Calculated properties

Task: estimate the RPBE//rev-vdW-DF2 result for the surface reaction N2H4(ads) → 2 NH2(ads) on Ir(111) with 1.2 EtCp per nm² coadsorbed (cell cross-section 1.61 nm^2) (remark: any barrier to entering the layer is left out).
Answer: TS energy vs. gas-phase reactant -0.20 eV

Q: What does DD-PBE0 on HSE06 geometries give for a bismuth–carbon defect pair (Bi_{Ge}–C_{Ge}) in germanium (at the measured lattice, charge 0, spin 1/2, about C3v symmetry, nucleus: Ge with 4 Ge at 2.45 Å, 10.5 Å from the atom with the most spin, mean of 3 alike) (remark: the isotropic part lacks core polarization)?
A: The ⁷³Ge isotropic HF parameter a is -8.04 MHz and the ⁷³Ge dipolar hyperfine constant T (A∥ = a_iso + 2T) is -0.22 MHz.

Q: What does r2SCAN+rVV10 give for a single Pd adatom at an A step (with a square microfacet) of Co(0001) (remark: this method missed its lab check on metal adatoms)?
A: The E_ads at the step foot (vs. free atom, negative = bound) is -4.794 eV.

Q: What does HSE06 on r2SCAN geometries give for an O atom (neighbours Ga at 1.77 Å (which has 3 O), Zn at 1.98 Å (4 O), Zn at 2.04 Å (4 O); 3.35 Å from the defect) at an O vacancy (charge +2; the missing O was bonded to 1 Ga and 2 Zn; nearest metals Zn at 1.7 Å, Ga at 2.6 Å, Zn at 3.1 Å, Zn at 3.2 Å and Ga at 3.3 Å) in amorphous Ga-Zn mixed oxide with a molar Ga-to-Zn ratio of 1:2 (remark: such values missed their lab check; a learned potential made the glass)?
A: The ¹⁷O C_Q is 6.24 MHz and the quadrupolar asymmetry is 0.24.

Q: What does DFT (r2SCAN) give for a single interstitial Ni atom in a-GeS2 (in charge state +1, EF = (E_VBM + E_CBM)/2, averaged over the most favourable site per cell) (remark: not checked against measurements; a learned potential made the glass; the guest binds to a flaw of the glass in some cells; charge or spin leaves the guest in some cells)?
A: The E_sol (ref. bulk Ni) is 0.37 eV and the solution energy referenced to the isolated Ni atom is -4.22 eV.

Task: estimate the DFT (r2SCAN) result for In on Si's site at the Si core of the 90° Shockley partial in SiC (F-43m) (Burgers vector 1/6⟨112⟩, line along ⟨110⟩, glide plane (111), core structure: glide set, with the double-period reconstruction, one defect per 12.3 Å of line).
Answer: dNN(In), bulk, q = -1 2.12 Å and Löwdin partial charge of In in the bulk for the -1 charge state 0.66 e

Q: What does LAK with a full core hole on r2SCAN geometries give for an O atom (neighbours Ga at 1.91 Å (which has 4 O), Zn at 2.03 Å (4 O), In at 2.11 Å (4 O), In at 2.22 Å (5 O); 2.43 Å from the defect) at an O vacancy (charge +2; the missing O was bonded to 2 In, 1 Ga and 1 Zn; nearest metals In at 2.0 Å, Zn at 2.3 Å, Ga at 2.3 Å, In at 2.7 Å and In at 3.4 Å) in amorphous multicomponent oxide with In, Ga and Zn cations in a mole ratio of 4:2:3 (remark: such values missed their lab check; a learned potential made the glass; the structure isn't a minimum in HSE06)?
A: The change in oxygen K-edge X-ray absorption onset energy from that of the same atom without the defect is 0.38 eV and the O K-edge absorption centroid shift relative to the same atom without the defect is 0.10 eV.

Task: estimate the binary-encounter-Bethe (BEB) theory on G0W0 levels//ωB97X-D3(BJ) result for gaseous TiCp(NH2)2 (name: diamido(cyclopentadienyl)titanium) (remark: not checked against measurements).
Answer: maximum total electron ionization cross section σ_max 22.5 Å² and electron ionization (EI) cross-section peak energy 73 eV

Q: What does DFT (r2SCAN) give for an O atom (bonded to 2 Ga and 1 Zn; 3.48 Å from the defect) at an O vacancy with one H 3.3 Å away (charge -1; as H on metal; the missing O was bonded to 2 Ga and 1 Zn; the metals nearest to the vacant site are In at 1.5 Å, Ga at 1.8 Å, Zn at 2.1 Å, In at 3.2 Å and Ga at 3.3 Å) in amorphous In-Ga-Zn oxide (In:Ga:Zn = 1:2:1) (remark: not checked against measurements; a learned potential made the glass; metals trap two of the electrons, and in HSE06 such forms are almost never as stable as charge +1; without the cell's charged background, about 0.2 eV higher per unit of positive charge; with the core hole its sign may differ)?
A: The O 1s binding energy shift without final-state effects, relative to the O average in the defect-free film is -0.14 eV and the initial-state oxygen 1s core-electron binding energy minus that of the same atom without the defect is -0.02 eV.

Q: What does hybrid DFT (HSE06) give for sodium at the germanium position (Na_{Ge}) in zinc blende Ge0.5Si0.5 (remark: not converged with the cell's size; a charge may not be stable)?
A: The acceptor ionization energy (0/−) is 0.55 eV and the transition level ε(0/−) measured down from the CBM is 0.54 eV.

Q: What does DD-PBE0 on HSE06 geometries give for a silver–magnesium defect pair (Ag_{Zn}–Mg_{Zn}) in zinc(II) oxide (charge +1, spin 1, about C1 symmetry, nucleus: Zn with 4 O at 1.95 to 2.03 Å, 3.31 Å from the atom with the most spin) (remark: the isotropic part lacks core polarization)?
A: The isotropic hyperfine coupling constant of ⁶⁷Zn is -5.13 MHz and the axial hyperfine parameter b(⁶⁷Zn) (where A∥ = a + 2b) is -0.50 MHz.

Q: What does DFT (r2SCAN) give for an O atom (bonded to 3 In and 1 Ga; 2.69 Å from the defect) at an O vacancy holding two H (charge 0; as two H on metals; the missing O was bonded to 3 In; nearest metals In at 2.1 Å, In at 2.2 Å, In at 2.2 Å, In at 3.0 Å and In at 3.4 Å) in amorphous multicomponent oxide with In, Ga and Zn cations in a mole ratio of 4:1:1 (remark: not checked against measurements; a learned potential made the glass; with the core hole its sign may differ)?
A: The O 1s binding energy shift without final-state effects, relative to the O average in the defect-free film is 0.39 eV and the initial-state oxygen 1s core-electron binding energy minus that of the same atom without the defect is -0.12 eV.